Calculated properties

We ran PBEsol on NTi (space group P6_3/mmc) and found that its DOS within ~0.2 eV of E_F is 0.370 states/eV per atom.

When AsB3Ga2N4 (space group R3m) is calculated with PBE, the DOS within ~0.2 eV of E_F is 0.129 states/eV per atom.

We ran r2SCAN on GaP3Sc2 (space group P-6m2) and found that its DOS within ~0.2 eV of E_F is 0.204 states/eV per atom.

When GaP (space group I-4m2) is calculated with PBE, the DOS within ~0.2 eV of E_F is 0.336 states/eV per atom, the average band velocity magnitude at E_F is 11.84 10⁵ m/s and the E − E_ZB is 480.9 meV/atom.

When IrO4Ru (space group Cmmm) is calculated with MS2, the DOS within ~0.2 eV of E_F is 0.437 states/eV per atom.

We ran AM05 on Fe3Pt3ScTa (space group P-4m2) (biaxial ε_∥ = +1%, (001) plane) and found that its DOS within ~0.2 eV of E_F is 0.680 states/eV per atom, its degree of spin polarisation around E_F is -85.86 % and its max. atomic spin moment m_s is 2.201 μB.

We ran LDA on Pb3Ge5 (space group P3m1) and found that its DOS within ~0.2 eV of E_F is 0.326 states/eV per atom.

When MoN (space group P6_3/mmc) (biaxially strained by +1.6% in the (0001) plane, cell otherwise fixed) is calculated with PBEsol, the DOS within ~0.2 eV of E_F is 0.399 states/eV per atom, the strain-induced change in total energy is 13.04 meV/atom and the average in-plane stress (σ_xx + σ_yy)/2 (tensile > 0) is 12.79 GPa.

We ran PBE on MoNbSe2Te2 (space group P2/m) and found that its DOS within ~0.2 eV of E_F is 0.475 states/eV per atom.

We ran PBE on rock-salt ScN (space group Fm-3m) (-1% biaxial strain in the (001) plane) and found that its DOS within ~0.2 eV of E_F is 0.025 states/eV per atom, its strain-induced change in total energy is 3.254 meV/atom and its average in-plane stress (σ_xx + σ_yy)/2 (tensile > 0) is -4.641 GPa.

When HfSeTe (space group P3m1) (ε_[11-20] = +1%, uniaxial) is calculated with optB88-vdW, the DOS within ~0.2 eV of E_F is 0.190 states/eV per atom.

When As2CrFe (space group P-3m1) is calculated with PBEsol, the DOS within ~0.2 eV of E_F is 0.613 states/eV per atom, the average band velocity magnitude at E_F is 3.520 10⁵ m/s, the degree of spin polarisation around E_F is 37.52 % and the max. atomic spin moment m_s is 2.217 μB.

We ran PBEsol on HfPt6Si2 (space group P-6) (at a pressure of 9 GPa) and found that its DOS within ~0.2 eV of E_F is 0.188 states/eV per atom.

We ran PBEsol on Ag3Zn3Si2 (space group Pmm2) and found that its DOS within ~0.2 eV of E_F is 0.322 states/eV per atom.

When AlBP2 (space group P-3m1) is calculated with LDA, the DOS within ~0.2 eV of E_F is 0.295 states/eV per atom.

When Cd2Li2NP (space group R3m) is calculated with PBEsol, the DOS within ~0.2 eV of E_F is 0.056 states/eV per atom.

When O4TaW (space group I-4m2) (at 12 GPa, initial structure F222) is calculated with PBE, the DOS within ~0.2 eV of E_F is 0.206 states/eV per atom.

We ran revPBE on GeNiPdSi (space group Pmn2_1) (biaxially strained by +1% in the (100) plane, cell otherwise fixed) and found that its DOS within ~0.2 eV of E_F is 0.339 states/eV per atom, its strain-induced change in total energy is 2.608 meV/atom and its average in-plane stress (σ_xx + σ_yy)/2 (tensile > 0) is 2.710 GPa.

When WC-type TeZr (biaxially strained by +1.5% in the (0001) plane, cell otherwise fixed) is calculated with r²SCAN+SOC (remark: doubtful), the DOS within ~0.2 eV of E_F is 0.151 states/eV per atom.

When AlN2Ni6Tl (space group P4/mmm) (biaxial ε_∥ = +0.75%, (001) plane) is calculated with r2SCAN, the DOS within ~0.2 eV of E_F is 0.461 states/eV per atom, the strain-induced change in total energy is 1.191 meV/atom and the average in-plane stress (σ_xx + σ_yy)/2 (tensile > 0) is 2.278 GPa.

We ran PBEsol+U on BaBr2Fe2P2 (space group C2/m) (remark: doubtful) and found that its DOS within ~0.2 eV of E_F is 0.431 states/eV per atom and its degree of spin polarisation around E_F is 27.46 %.

When hcp Pd (space group P63/mmc) (-2% biaxial strain in the (10-10) plane) is calculated with r2SCAN, the DOS within ~0.2 eV of E_F is 2.183 states/eV per atom, the strain-induced change in total energy is 6.475 meV/atom and the average in-plane stress (σ_xx + σ_yy)/2 (tensile > 0) is -3.492 GPa.

We ran LDA on N3Nb2Zr (space group Immm) (biaxial ε_∥ = +1%, (001) plane) and found that its DOS within ~0.2 eV of E_F is 0.369 states/eV per atom.

We ran PBEsol on Cd2LaN4Ta (space group I-4m2) (at a pressure of 3 GPa) and found that its DOS within ~0.2 eV of E_F is 0.069 states/eV per atom.

When C2Pb2Si (space group R3m) is calculated with PBEsol (remark: doubtful), the DOS within ~0.2 eV of E_F is 0.308 states/eV per atom.

When CdMnTe2 (space group P-3m1) is calculated with PBE (remark: not the ground state), the DOS within ~0.2 eV of E_F is 0.307 states/eV per atom, the average band velocity magnitude at E_F is 3.630 10⁵ m/s, the degree of spin polarisation around E_F is 12.17 % and the max. atomic spin moment m_s is 4.207 μB.

We ran LDA on TiPtSe4 (space group P2/m) (at 8 GPa) (remark: doubtful) and found that its DOS within ~0.2 eV of E_F is 0.298 states/eV per atom.

When MnNbZr (space group Imma) (ε_[001] = +0.8%, uniaxial) is calculated with PBE, the DOS within ~0.2 eV of E_F is 0.874 states/eV per atom, the degree of spin polarisation around E_F is 12.93 %, the max. atomic spin moment m_s is 0.507 μB, the strain-induced change in total energy is 0.322 meV/atom and the axial stress under uniaxial loading (tensile positive) is 0.849 GPa.

We ran optB88-vdW on Pt3S2Se4 (space group P-3m1) (+1.5% uniaxial strain along [11-20]) (remark: doubtful) and found that its DOS within ~0.2 eV of E_F is 0.167 states/eV per atom.

When Ir2RuW (space group Pmm2) (+2% axial strain along [001] at fixed cross-section) is calculated with PBE, the DOS within ~0.2 eV of E_F is 0.607 states/eV per atom, the average band velocity magnitude at E_F is 4.847 10⁵ m/s, the strain-induced change in total energy is 10.21 meV/atom and the axial stress under uniaxial loading (tensile positive) is 11.02 GPa.

When Au2InSb2Sn (space group R3m) (ε_[0001] = +1.5%, uniaxial) is calculated with PBE, the DOS within ~0.2 eV of E_F is 0.458 states/eV per atom, the strain-induced change in total energy is 0.280 meV/atom and the axial stress under uniaxial loading (tensile positive) is 0.098 GPa.

We ran TPSS on AsCNb2 MAX phase (biaxial ε_∥ = +0.75%, (0001) plane) and found that its DOS within ~0.2 eV of E_F is 0.336 states/eV per atom.